Simulation summary

Calculations on one impact of a neutral 25 eV Ar atom on Ge(100)-(2×1), with one Cl on each dimer atom (incident along the normal, aimed at a point 0.1 Å from the highest Ge atom, on a line that passes 0.70 Å from Cl 2.0 Å above the top and 0.10 Å from Ge at the top, slab at 0 K, depths below the host's highest atom, negative above it) with r2SCAN molecular dynamics (remark: one trajectory, not a mean) yield a slab KE at t = 1.2 fs of 0.00 eV, a slab KE at t = 7.1 fs of 0.00 eV, a slab KE at t = 13 fs of 0.01 eV, a slab KE at t = 19.3 fs of 0.47 eV, a slab KE at t = 25.5 fs of 4.86 eV and a slab KE at t = 29.5 fs of 10.38 eV.
Calculations on one impact of a neutral 35 eV Ar atom on GaN(0001) covered with ¾ Cl per top-layer Ga (0° incidence, targeted 0.1 Å from the highest atom, which is Cl, passing 0.13 Å from Cl 2.1 Å over the top and 0.40 Å from Ga level with the top, 0 K slab, z positive into the surface from the host's highest atom) with r2SCAN molecular dynamics (remark: one trajectory, not a mean) yield a slab KE at t = 51.2 fs of 21.57 eV, a slab KE at t = 70.5 fs of 16.78 eV, a slab KE at t = 91.2 fs of 14.47 eV, a slab KE at t = 110.8 fs of 10.27 eV, a slab KE at t = 130.5 fs of 9.83 eV and a slab KE at t = 171.7 fs of 11.98 eV.
Calculations on one impact of a neutral 50 eV Xe atom on bare Si(100), with buckled dimers (p(2×2)) (incident along the normal, aimed at a point 0.1 Å from the highest Si atom, on a line that passes 0.10 Å from Si at the top and 1.82 Å from Si 1.4 Å below the top, slab at 0 K, depths below the host's highest atom, negative above it) with r2SCAN molecular dynamics (remark: one trajectory, not a mean) yield a slab KE at t = 1.3 fs of 0.00 eV, a slab KE at t = 8.9 fs of 0.00 eV, a slab KE at t = 16.5 fs of 0.02 eV, a slab KE at t = 24.2 fs of 0.27 eV, a slab KE at t = 32.2 fs of 4.33 eV and a slab KE at t = 34 fs of 7.10 eV.
With r2SCAN molecular dynamics, we obtain for one impact of a neutral 25 eV Ar atom on HfO₂(1̄11) (monoclinic, clean surface) (θ = 30°, impact parameters 0.55 Å to Hf at 1.2 Å below the top and 1.68 Å to O at 0.6 Å below the top, T = 0 K, depth z positive into the slab from the highest host atom, z < 0 above it) (remark: one trajectory, not a mean) a slab KE at t = 1.2 fs of 0.00 eV, a slab KE at t = 7.1 fs of 0.00 eV, a slab KE at t = 13 fs of 0.00 eV, a slab KE at t = 18.9 fs of 0.02 eV, a slab KE at t = 24.9 fs of 0.25 eV and a slab KE at t = 30.2 fs of 2.68 eV.
With r2SCAN molecular dynamics, we obtain for one impact of a neutral 25 eV Ar atom on (101) face of α-cristobalite SiO₂, hydroxylated with 4.9 single silanols per nm², then loaded with 4.9 HCl per nm² (normal impact, aimed 0.1 Å from the top Si atom, perpendicular distances of the path 1.42 Å to Cl 2.3 Å above the top and 0.07 Å to H 0.8 Å above the top, slab temperature 0 K, depth zero at the host's highest atom, positive into the slab, negative above) (remark: the total energy wasn't well conserved; one trajectory, not a mean) a slab KE at t = 33.9 fs of 7.10 eV, a slab KE at t = 41.4 fs of 8.22 eV, a slab KE at t = 87.5 fs of 8.84 eV, a slab KE at t = 161.7 fs of 10.71 eV, a slab KE at t = 304.7 fs of 5.36 eV and a slab KE at t = 443.7 fs of 5.17 eV.
Calculations on one impact of a neutral 25 eV Ar atom on β-Si₃N₄(0001), 6.0 nm⁻² NH₂ + 6.0 nm⁻² NH, + 2.7 nm⁻² HCl (incident along the normal, on a line that passes 1.67 Å from Cl 1.9 Å above the top and 1.51 Å from H 0.5 Å above the top, slab at 0 K, depths below the host's highest atom, negative above it) with r2SCAN molecular dynamics (remark: one trajectory, not a mean) yield a slab KE at t = 201.1 fs of 7.21 eV, a slab KE at t = 241.1 fs of 5.52 eV and a slab KE at t = 362 fs of 4.25 eV.
With r2SCAN molecular dynamics, we obtain for one impact of a neutral 25 eV F atom on monolayer of MoS2 (incident along the normal, aimed at a point 0.1 Å from the highest Mo atom, on a line that passes 1.77 Å from S at the top and 1.80 Å from S at the top, slab at 0 K, depths below the host's highest atom, negative above it) (remark: one trajectory, not a mean) a slab KE at t = 0.6 fs of 0.00 eV, a slab KE at t = 4.5 fs of 0.00 eV, a slab KE at t = 8.4 fs of 0.00 eV, a slab KE at t = 12.4 fs of 0.02 eV, a slab KE at t = 16.6 fs of 0.36 eV and a slab KE at t = 22.2 fs of 4.29 eV.
With r2SCAN molecular dynamics, we obtain for one impact of a neutral 50 eV Ar atom on uncovered MgO(100) substrate (at normal incidence onto a 0 K slab, trajectory passing 0.62 Å from O and 1.48 Å from Mg, both at the top, depths measured from the host's highest atom, positive downward, negative above) (remark: one trajectory, not a mean) a slab KE at t = 306.1 fs of 9.25 eV and a slab KE at t = 348.1 fs of 8.64 eV.